{"formula": "monoclinic WNbTa₄", "sg": "#12", "xc": "r2SCAN", "frequency of the lowest Γ-point optical mode (negative values denote imaginary frequencies) [cm-1]": 108.2}